Simulation summary

According to WC, the (110) ZB InP surface (14.5 Å film) (remark: doubtful: it includes the strain energy of another functional's geometry) has a γ$_{surf}$ of 0.69 J m⁻². In the lab, the (110) surface of InP (F-43m) shows a surface energy of 0.86 J/m² ((110) face, fracture surface energy).